Computed values

crystal  space group  system  method  remark  result
luzonite-type InGa3N4  -  Sn-on-In substitution  HSE06 hybrid DFT  further charges may be stable  (+1/0) level relative to the valence band maximum 2.13 eV; donor ionization energy (+1/0) 0.02 eV
SrAl2GeO6  #15  N-on-O substitution, 8f site at (0.14, 0.21, 0.7)  r2SCAN with HSE06 band edges  -  (+1/0) level relative to the valence band maximum 1.16 eV; donor ionization energy (+1/0) 4.46 eV; acceptor ionization energy (0/-1) 2.76 eV; (0/-1) level's depth below the conduction band minimum 2.86 eV
OsTe2  Pnnm  O on Te's site  HSE06 hybrid DFT  -  acceptor ionization energy (0/-1) 1.08 eV; (0/-1) level's depth below the conduction band minimum 0.04 eV
YBiO3  #62  Pb-on-Bi substitution  HSE06 hybrid DFT  further charges may be stable  (+1/-1) level relative to the valence band maximum 0.77 eV; (+1/-1) level's depth below the conduction band minimum 3.17 eV